{"compound": "MgMnTc2O6", "space_group": "R3", "method": "r²SCAN+U", "energy lowering from the most stable collinear to a non-collinear spin structure [meV per magnetic atom]": 4.2, "non-collinear energy gain ΔE at fixed cell and atomic positions [meV per magnetic atom]": 3.1, "energy gain of noncoplanar order over the lowest coplanar or collinear state [meV per magnetic atom]": 0.0, "stabilisation energy of the lowest-energy order found (collinear or non-collinear) with respect to the candidate's own magnetic order [meV per magnetic atom]": 4.2, "relative spin angle θ for the closest neighbors that are not collinear [deg]": 69, "resultant moment per magnetic site with spin orientations relaxed [μ_B]": 0.55}